Computed values

r2SCAN run on Cs2CoF5 [Cmmm], (021) surface finished: surface energy σ = 0.26 J/m^2
r2SCAN run on (102) tetragonal Co2ZnZr3 surface [P4/mmm, No. 123] finished: surface energy σ = 2.05 J/m^2
r2SCAN run on ScPt2B [P6222], (11-21) surface finished: surface energy σ = 1.86 J/m^2
r2SCAN run on (0001) trigonal Fe5Ge surface [P-3m1, No. 164] finished: surface energy σ = 1.95 J/m^2
r2SCAN run on (111) monoclinic Ba3Ca2N6Si2 surface [C2/c, No. 15] finished: surface energy σ = 0.98 J/m^2
r2SCAN run on MnFeSi2 [P21], (110) surface finished: surface energy σ = 1.84 J/m^2
r²SCAN+rVV10 run on (11-26) rhombohedral Cd5STe4 surface [R3m, No. 160] finished: surface energy σ = 0.50 J/m^2
r²SCAN+rVV10 run on (110) monoclinic Se2Te surface [C2, No. 5] finished: surface energy σ = 0.26 J/m^2